Simulation summary

orthorhombic Ag2GeS3 [Cmc21, no. 36] | hybrid DFT (HSE06) | formation energy -0.31 eV/atom [experiment: formation enthalpy = -198 kJ/mol (298 K, EMF)]
gamma′-Fe3PdN | DFT (r2SCAN) | formation energy -0.15 eV/atom